## MnGeOS (P4/nmm)
r²SCAN results
plasma energy ħω_p: 3.56 eV
root-mean-square Fermi velocity: 4.49 ×10⁵ m/s
bulk resistivity × electron mean free path: 18.8 ×10⁻¹⁶ Ω m²
lowest Drude plasma frequency: 1.28 eV
maximum Drude plasma frequency: 4.27 eV
ρλ along the most favorable axis: 13.4 ×10⁻¹⁶ Ω m²

## CaMg9Ga3 (C2/m)
r²SCAN results
modulus of rigidity: 23.1 GPa
modulus of elasticity: 59.0 GPa
Poisson ratio (ν): 0.28
volumetric mass density: 2.76 g/cc
modulus of hydrostatic compression: 43.8 GPa
elastic anisotropy index Aᵁ: 0.24